Simulation summary

When Na3Fe2Co10As36 [P-3] is calculated with r2SCAN meta-GGA, the V/N is 17 Å^3/atom.